First-principles data

Calculations on the cubic GeTe (100)/InSe (0001) (P-6m2) interface, fit 2 with r²SCAN+rVV10 with HSE06 band edges yield a valence offset (film less substrate) of 1.34 eV and a conduction offset (film less substrate) of 0.520 eV.